First-principles data

Y3ZnAl3Ge2 [P-62m]
functional: r²SCAN
electric field gradient Vzz at Al: 0.70 ×10²¹ V/m²
Al quadrupolar asymmetry parameter ηQ: 0.32
absolute value of eQV_zz/h at the aluminum nucleus: 2.47 MHz
Al NQR frequency ν_NQR (highest line): 0.726 MHz
electric field gradient Vzz at Ge: -8.91 ×10²¹ V/m²
Ge quadrupolar asymmetry parameter ηQ: 0.00